Simulation summary

Task: estimate the DFT (PBE) result for GaCe3Br3 (#221).
Answer: ΔHf -1.24 eV per atom

Task: estimate the DFT (r2SCAN) result for Cu3Ir (#12) (remark: doubtful: it includes the strain energy of another functional's geometry).
Answer: ΔHf 0.09 eV per atom